## ZrO2:Ga (6.25 cat%) in the monoclinic P21/c phase with compensating V_O on 1.56% of sites, film constrained in plane to the (111) net of the polar phase, biaxially strained by +3%, own lowest-energy orientation, alloy modeled by one Zr30Ga2O63 SQS
HSE06 on r2SCAN+rVV10 geometries results
remark: not checked against measurements; the polar phase is strongly distorted
energy difference from the polar Pca2_1 film, E − E_film(Pca2_1): -18.5 meV per formula unit

## antipolar orthorhombic (Pbca) ZrO2 with uncompensated vacancies on 1.56% of the O sites, clamped to the polar phase's (111) plane at +2% biaxial strain, in its own lowest orientation, Zr32O63 cell
LDA results
remark: not checked against measurements
energy difference from the polar Pca2_1 film, E − E_film(Pca2_1): -6.2 meV per formula unit